DFT results

At the r²SCAN+rVV10 level, FeCaB(001) surface (P4/nmm) shows a surface energy of 0.66 J m⁻².
At the r2SCAN level, the (022̄1) facet of LiAsO₃ (lithium metaarsenate) (R3c) shows a surface energy of 0.80 J m⁻².